Hf2V3Ga4 in P21/c was studied in DFT-r2SCAN, where its resistivity times mean free path along worst axis equals 63.5 ×10⁻¹⁶ Ω m² and its spin polarisation of current equals -70 %.